Simulation summary

(101)-oriented α-cristobalite SiO2 with a single-silanol surface concentration of 4.9 × 10¹⁴ cm⁻², C atom (in C10H25HfN2O; bonded to O and 3 C) of the adsorbed product of the step O-Hf(NEtMe)3* + tBuOH → O-Hf(NEtMe)2(OtBu)* + HNEtMe (earlier: Hf(NEtMe)4 binds at O-H and loses NEtMe as HNEtMe), coverage 0.61 per nm² by HSE06 ΔSCF on r²SCAN+rVV10 geometries (remark: not checked against measurements; the product may have lower forms) -> core-level C 1s binding-energy shift (relative to C bonded to O and 3 C in gaseous tBuOH) -0.43 eV
hydroxylated (001) face of monoclinic-phase HfO2 bearing 7.6 bridging OH groups per square nanometer, C atom (in C2H3O2; bonded to 3 H and C) of reacted acetic acid (split into C2H3O2 (on Hf) and H (on O)), coverage 0.95 per nm² by PBEsol ΔSCF on r²SCAN+rVV10 geometries (remark: not checked against measurements; other products may be lower) -> C 1s binding energy minus that of C bonded to 3 H and C in gaseous AcOH -1.43 eV
amorphous Al2O3 with 7.2 OH per nm², C atom (bonded to O and 3 C) of intact adsorbed tBuOH, coverage 0.90 per nm² by r²SCAN ΔSCF on r²SCAN+rVV10 geometries (remark: not checked against measurements; one small patch, and a learned potential made the glass; the surface is metastable, as it has a lower form) -> core-level C 1s binding-energy shift (relative to C bonded to O and 3 C in gaseous tBuOH) 0.63 eV, initial-state part of the C 1s shift (relative to C bonded to O and 3 C in gaseous tBuOH) 1.51 eV, final-state (screening) part of the C 1s shift (relative to C bonded to O and 3 C in gaseous tBuOH) -0.88 eV
pristine NiAl (110) facet, C atom (bonded to 3 H and C; one of 2 alike) of intact adsorbed SiH3(NEt2), coverage 1.08 per nm² by RPBE ΔSCF on r²SCAN+rVV10 geometries (remark: not checked against measurements; the hole is probably overscreened in this small cell) -> core-level C 1s binding-energy shift (relative to C bonded to 3 H and C in gaseous SiH3(NEt2), after adding the adsorbate-free surface's work function) -0.76 eV
pristine Ru(0001), C atom (in C14H16Ru; bonded to 3 H and C; one of 2 alike) of reacted Ru(EtCp)2 (split into C14H16Ru (on Ru) and 2 × H (on Ru)), coverage 0.99 per nm² by PBEsol ΔSCF on r²SCAN+rVV10 geometries (remark: not checked against measurements; other products may be lower; the hole is probably overscreened in this small cell; a charge-transfer final state, so the main line may lie higher) -> core-level C 1s binding-energy shift (relative to C bonded to 3 H and C in gaseous Ru(EtCp)2, after adding the adsorbate-free surface's work function) 0.28 eV
SiO2/4H-SiC (polar faces, model 4), C atom (bonded to 1 H at 1.09 Å and 3 C at 1.63 to 1.65 Å; 1.5 Å from the defect's centre; 0.9 Å into the 4H-SiC from the interface at the Si face (0001) of 4H-SiC) at a regular C-C bond with added H (charge +1; 0.2 Å into the 4H-SiC from the interface at the Si face (0001) of 4H-SiC) in a stack by r²SCAN ΔSCF on HSE06 geometries (remark: atoms' shifts narrowly missed their lab check; one small model of the interface; the passivant doesn't stay bonded at the defect) -> C 1s XPS peak shift toward higher binding energy relative to the mean line inside defect-free 4H-SiC 3.30 eV
bare NiSi(010), in the setting Pnma, whose b is the shortest axis, C atom (in CH3S; bonded to 3 H and S) of reacted MeSH (split into CH3S (on Si) and H (on Si)), coverage 0.89 per nm² by PBEsol ΔSCF on r²SCAN+rVV10 geometries (remark: not checked against measurements; the thin slab distorts; the surface is metastable, as it has a lower form; other products may be lower) -> core-level C 1s binding-energy shift (relative to C bonded to 3 H and S in gaseous MeSH, after adding the adsorbate-free surface's work function) -2.01 eV
pristine Mo(110), C atom (in CH3O; bonded to 3 H and O) of reacted MeOH (split into CH3O (on Mo) and H (on Mo)), coverage 0.89 per nm² by PBEsol ΔSCF on r²SCAN+rVV10 geometries (remark: not checked against measurements; other products may be lower) -> core-level C 1s binding-energy shift (relative to C bonded to 3 H and O in gaseous MeOH, after adding the adsorbate-free surface's work function) -1.55 eV
pristine RuAl (110) facet, C atom (in C10H9Ru; bonded to H and 2 C, and to Ru of the surface) of reacted RuCp2 (split into C10H9Ru (on Al and Ru) and H (on Ru)), coverage 1.00 per nm² by PBEsol ΔSCF on r²SCAN+rVV10 geometries (remark: not checked against measurements; other products may be lower) -> C 1s core-level shift (CLS) referenced to C with one H, 2 C and one Ru as neighbors in the free ruthenocene molecule, with the adsorbate-free substrate's work function added -1.40 eV
clean a-InGaZnO4 slab, C atom (bonded to 3 H and N; one of 2 alike) of intact adsorbed SiMe3(NMe2), coverage 0.86 per nm² by HSE06 ΔSCF on r²SCAN+rVV10 geometries (remark: not checked against measurements; one small patch, and a learned potential made the glass) -> shift in carbon 1s binding energy from its value for C bonded to 3 H and one N in N,N-dimethyltrimethylsilylamine vapour 0.46 eV
Si(100)-(2×1) with two H atoms per dimer, one at each end, C atom (in C5H13O2Si; bonded to 2 H, C and Si) of the adsorbed product of the step Si-H* + Si(nPr)(OMe)3 → Si-Si(nPr)(OMe)2* + MeOH, coverage 0.85 per nm² by r²SCAN ΔSCF on r²SCAN+rVV10 geometries (remark: not checked against measurements; the product may have lower forms) -> core-level C 1s binding-energy shift (relative to C bonded to 2 H, C and Si in gaseous Si(nPr)(OMe)3) -0.94 eV, initial-state part of the C 1s shift (relative to C bonded to 2 H, C and Si in gaseous Si(nPr)(OMe)3) 0.49 eV, final-state (screening) part of the C 1s shift (relative to C bonded to 2 H, C and Si in gaseous Si(nPr)(OMe)3) -1.43 eV
bare CoSi2(111), ending in a Si-Co-Si trilayer, C atom (bonded to H and 2 C, and to Si of the surface; one of 2 alike) of intact adsorbed CpH, coverage 0.91 per nm² by r²SCAN ΔSCF on r²SCAN+rVV10 geometries (remark: not checked against measurements) -> core-level C 1s binding-energy shift (relative to C bonded to H and 2 C in gaseous CpH, 1.35 and 1.49 Å from its heavy neighbours, after adding the adsorbate-free surface's work function) -0.98 eV, initial-state part of the C 1s shift (relative to C bonded to H and 2 C in gaseous CpH, 1.35 and 1.49 Å from its heavy neighbours, after adding the adsorbate-free surface's work function) 1.63 eV, final-state (screening) part of the C 1s shift (relative to C bonded to H and 2 C in gaseous CpH, 1.35 and 1.49 Å from its heavy neighbours, after adding the adsorbate-free surface's work function) -2.61 eV
pristine Ir(111), C atom (bonded to H and 2 C, and to Ir of the surface; one of 2 alike) of intact adsorbed Pt(MeCp)Me3, coverage 0.98 per nm² by PBEsol ΔSCF on r²SCAN+rVV10 geometries (remark: not checked against measurements) -> core-level C 1s binding-energy shift (relative to C bonded to H, 2 C and Pt in gaseous Pt(MeCp)Me3, 1.41, 1.43 and 2.33 Å from its heavy neighbours, after adding the adsorbate-free surface's work function) -0.70 eV